Computed values

Calculations on Cr1 Np1 Se4 Tl2 (space group #10) with r²SCAN+rVV10 yield a spontaneous magnetization of 0.38 T and a spin polarization at EF of 100 %. With r²SCAN+U, we obtain for As3 La1 Mn3 Na3 O15 (space group #176) a spontaneous magnetization of 0.42 T.